Simulation summary

| compound | symmetry | case | method | remark | result |
|---|---|---|---|---|---|
| Al₂GaN₄Sc | P3m1, #156 | uniaxial strain ε = -0.5% along [0001] | DFT (r2SCAN) | - | calculated smallest direct gap 3.534 eV |
| As₆Ge₃HgZn₂ | C2, #5 | - | hybrid DFT (HSE06) | - | energy of formation -0.1 eV/atom |
| PbGe | P3m1 | - | MACE-MPA-0 (machine-learned potential) | without LO-TO splitting | top optical phonon 192 cm-1 |
| CSi₅ | I4̄m2, #119 | under an applied pressure of 2.5 GPa | DFT (r2SCAN) | - | density of states within about 0.2 eV of the Fermi level 0.035 states/eV per atom |
| GaLiSrZn₂ | Imm2, #44 | - | r²SCAN+SOC | - | density of states within about 0.2 eV of the Fermi level 0.486 states/eV per atom |
| BaCrO₆SrTa | F4̄3m, #216 | under an applied pressure of 8 GPa | mBJ | not the ground state | calculated band gap 2.7 eV |
| zinc-blende GeSi | - | - | DFT (r2SCAN) | - | highest zone-centre vibration of the computed cell 414.6 cm⁻¹ |
| AlBPSb | P3m1 | +2% biaxial strain in the (0001) plane | SevenNet-l3i5 (machine-learned potential) | - | volume 20 Å³/atom |
| GaNi₂Ti₃ | P4/mmm, #123 | - | DFT-PBEsol | without LO-TO splitting | top optical phonon 273 cm-1 |
| Al₄AsP₂Sb | Pmm2, #25 | - | DFT (r2SCAN) | - | mean electron mass 0.28 m_e |
| GeNb₂Si₇W₂ | I4mm, #107 | - | PBEsol+DMFT | - | largest lasting moment of a d shell in the paramagnet 0.070 μB; largest instantaneous moment of a d shell 1.712 μB; mass enhancement of the quasiparticles 1.040 |
| Ti2CoPb | F-43m | - | hybrid DFT (HSE06) | doubtful | net moment 0.7 μB/atom |